Simulation summary

At the r2SCAN+rVV10 level, ZnN6 in No. 14 shows a G of 12.4 GPa, a Young's modulus of 32.5 GPa, a Poisson ratio of 0.31, a mass density of 2.66 g/cc, a K of 27.5 GPa and an A_U of 1.2. At the r2SCAN level, AgPd6Fe in No. 123 shows a mean atoms-in-molecules (AIM) charge on Fe of 0.88 e, a mean atoms-in-molecules (AIM) charge on Pd of -0.17 e and a mean atoms-in-molecules (AIM) charge on Ag of 0.13 e.